Simulation summary

NaCu$_{2}$SbS$_{4}$(213) surface (No. 82) by r2SCAN+rVV10 (remark: may be polar) → surface energy 0.46 J/m2